Calculations on an O atom (neighbours Ga at 1.89 Å (which has 4 O), Zn at 2.00 Å (3 O), In at 2.10 Å (6 O); 3.55 Å from the defect) at an O vacancy holding one H (charge -1; as H on metal; the missing O was bonded to 2 In and 2 Zn; nearest metals Zn at 1.8 Å, In at 2.1 Å, Zn at 2.1 Å, In at 2.4 Å and Ga at 3.3 Å) in a-InGaZnO<sub>4</sub> (cooling rate 270 K/ps) with LAK on r²SCAN geometries (remark: such values missed their lab check; a learned potential made the glass; it may ionize in a larger cell; metals trap two of the electrons, and in HSE06 such forms are almost never as stable as charge +1) yield a quadrupole coupling C_Q of ¹⁷O of -3.85 MHz and a field-gradient asymmetry η of 0.59.